Calculated properties

La2MgN2 (101) [I4/mmm, No. 139], slab thickness = 10.8 Å | DFT (r2SCAN) | mean distance to the nearest neighbour 2.294 Å | distance between the film's outermost nuclei 9.556 Å | shortest distance between two atoms 2.198 Å
AuSrAs [P-6m2, No. 187], gold-site mercury (site 2 of 2), 1 of 12 replaced | optB86b-vdW (remark: doubtful: it includes the strain energy of another functional's geometry) | substitution energy 0.97 eV
AlZr2Si2 (100) [Immm, No. 71], slab thickness = 7.7 Å | DFT (PBEsol) | surface energy 1.96 J/m²
Hf9Se2S16 [R3m, No. 160], two widely spaced dopants | HSE06+D3 | lattice constant a 10.89 Å | lattice constant c 18.26 Å | shortest distance between the two Se atoms 6.089 Å
HCoO2 [R-3m], (10-10) surface, 4.9 Å film | DFT (r2SCAN) | surface energy 2.75 J/m²
CaInVF6 [P312], neutral Ca interstitial, 27-atom cell | MS-PBEl | net spin moment of the cell 8 μB | largest spin moment on one atom 2.579 μB
Sn2Si3C2Ge3 [I-4m2], (100) surface, 3.7 Å film | DFT (r2SCAN) (remark: doubtful: it includes the strain energy of another functional's geometry) | surface energy 0.85 J/m²
Rh5HfY4 (110) [P4/mmm, No. 123], slab thickness = 9.4 Å | vdW-DF3-opt1 | calculated band gap 0.00 eV